{"formula": "ditantalum boride", "sg": "P-3m1", "xc": "DFT-PBE", "density of states within about 0.2 eV of the Fermi energy [states/eV per atom]": 0.739, "mean carrier speed at the Fermi energy [10⁵ m/s]": 3.901}
{"formula": "anti-CdI2-type silver oxide", "xc": "PW91", "density of states within about 0.2 eV of the Fermi energy [states/eV per atom]": 0.610, "mean carrier speed at the Fermi energy [10⁵ m/s]": 3.982}
{"formula": "GaIn₃P₄", "sg": "Cmmm", "xc": "DFT-PBEsol", "density of states within about 0.2 eV of the Fermi energy [states/eV per atom]": 0.535}
{"formula": "hcp strontium", "xc": "DFT-PBEsol", "remark": "doubtful", "density of states within about 0.2 eV of the Fermi energy [states/eV per atom]": 1.305}
{"formula": "Co₆TaW", "sg": "P4/mmm", "case": "in the TaWRu₆ lattice", "xc": "DFT (LDA)", "density of states within about 0.2 eV of the Fermi energy [states/eV per atom]": 1.072, "spin polarisation of the electronic states near the Fermi level [%]": -48.89, "maximum site-projected spin moment [Bohr magnetons]": 0.609}
{"formula": "Al₄PrY", "sg": "F-43m", "case": "(001) biaxial strain, ε = +1%", "xc": "DFT-PBE", "density of states within about 0.2 eV of the Fermi energy [states/eV per atom]": 1.726, "spin polarisation of the electronic states near the Fermi level [%]": 61.51, "maximum site-projected spin moment [Bohr magnetons]": 2.041, "mean in-plane stress σ∥ (positive = tensile) [GPa]": 1.617}
{"formula": "As₂Cl₂VW", "sg": "P-6m2", "case": "under 2 GPa pressure", "xc": "PBE+D3(BJ)", "density of states within about 0.2 eV of the Fermi energy [states/eV per atom]": 0.602}
{"formula": "SnSi2CGe2", "sg": "Cm", "xc": "DFT-PBE", "density of states within about 0.2 eV of the Fermi energy [states/eV per atom]": 0.172}
{"formula": "Co₆NbW", "sg": "P4/mmm", "case": "under biaxial strain of +3.6% in the (001) plane, other dimensions fixed", "xc": "DFT-r2SCAN", "remark": "doubtful: the k-mesh, or the interpolation on it, may be too coarse", "density of states within about 0.2 eV of the Fermi energy [states/eV per atom]": 0.952}
{"formula": "FeLaNaO₆Ta", "sg": "F-43m", "xc": "DFT-PBE", "density of states within about 0.2 eV of the Fermi energy [states/eV per atom]": 0.196, "spin polarisation of the electronic states near the Fermi level [%]": 8.15, "maximum site-projected spin moment [Bohr magnetons]": 3.900}
{"formula": "HfMn₄Sc", "sg": "F-43m", "xc": "rev-vdW-DF2", "density of states within about 0.2 eV of the Fermi energy [states/eV per atom]": 1.236, "spin polarisation of the electronic states near the Fermi level [%]": 39.74, "maximum site-projected spin moment [Bohr magnetons]": 0.518}
{"formula": "Ge₄NiPd₂Pt", "sg": "Pm", "case": "-1.5% [100] uniaxial strain, lateral dimensions fixed", "xc": "DFT-PBE", "density of states within about 0.2 eV of the Fermi energy [states/eV per atom]": 0.325, "E_strain [meV per atom]": 2.397, "uniaxial stress (tension positive) [GPa]": -3.178}
{"formula": "HfSi₄Ti", "sg": "Amm2", "case": "(010) biaxial strain, ε = -3.6%", "xc": "DFT (LDA)", "density of states within about 0.2 eV of the Fermi energy [states/eV per atom]": 0.273}
{"formula": "C₃MoW₂", "sg": "P-6m2", "case": "under uniaxial strain of +2% in the [11-20] direction", "xc": "PW91", "density of states within about 0.2 eV of the Fermi energy [states/eV per atom]": 0.183}
{"formula": "C₃Hf₂Ti", "sg": "P-3m1", "case": "(0001) biaxial strain, ε = -1.5%", "xc": "LDA (VWN)", "density of states within about 0.2 eV of the Fermi energy [states/eV per atom]": 0.152}
{"formula": "copper antimony ditelluride", "sg": "R-3m", "xc": "DFT-PBEsol", "density of states within about 0.2 eV of the Fermi energy [states/eV per atom]": 0.344, "mean carrier speed at the Fermi energy [10⁵ m/s]": 8.719}
{"formula": "CCrNZr", "sg": "R3m", "case": "(0001) biaxial strain, ε = -1%", "xc": "r2SCAN+rVV10", "remark": "not the ground state", "density of states within about 0.2 eV of the Fermi energy [states/eV per atom]": 0.269, "mean carrier speed at the Fermi energy [10⁵ m/s]": 3.974, "spin polarisation of the electronic states near the Fermi level [%]": 54.71, "maximum site-projected spin moment [Bohr magnetons]": 2.732}
{"formula": "TiVO4", "case": "sheet", "xc": "DFT-PBEsol", "density of states within about 0.2 eV of the Fermi energy [states/eV per atom]": 0.557, "spin polarisation of the electronic states near the Fermi level [%]": 99.82, "maximum site-projected spin moment [Bohr magnetons]": 0.754}
{"formula": "Cu7Al", "sg": "R-3m", "case": "-2.4% biaxial strain in the (11-20) plane, other dimensions held", "xc": "DFT-PBEsol", "density of states within about 0.2 eV of the Fermi energy [states/eV per atom]": 0.290, "E_strain [meV per atom]": 16.79, "mean in-plane stress σ∥ (positive = tensile) [GPa]": -9.613}
{"formula": "SnReSSe3", "sg": "P3m1", "xc": "LDA (VWN)", "density of states within about 0.2 eV of the Fermi energy [states/eV per atom]": 0.577}
{"formula": "AlCu₂Zr", "sg": "Fm-3m", "case": "in the ZrCu₂Cd lattice", "xc": "DFT-PBE", "density of states within about 0.2 eV of the Fermi energy [states/eV per atom]": 0.346, "mean carrier speed at the Fermi energy [10⁵ m/s]": 6.700, "GH [GPa]": 35.83, "Hill-averaged Young's modulus [GPa]": 95.14, "C11 [GPa]": 123.6, "C12 [GPa]": 76.36}
{"formula": "211 MAX phase AlCNb₂", "xc": "RPBE", "density of states within about 0.2 eV of the Fermi energy [states/eV per atom]": 0.404}
{"formula": "F₃LiNb", "sg": "P6₃/mmc", "xc": "DFT-PBEsol", "density of states within about 0.2 eV of the Fermi energy [states/eV per atom]": 1.228, "GH [GPa]": 6.74, "Hill-averaged Young's modulus [GPa]": 19.40, "C11 [GPa]": 56.43, "C12 [GPa]": 44.38, "C13 [GPa]": 39.38}
{"formula": "PdPtSiV", "sg": "Pmc2₁", "xc": "DFT-PBE", "density of states within about 0.2 eV of the Fermi energy [states/eV per atom]": 0.815, "spin polarisation of the electronic states near the Fermi level [%]": 29.54, "maximum site-projected spin moment [Bohr magnetons]": 1.076}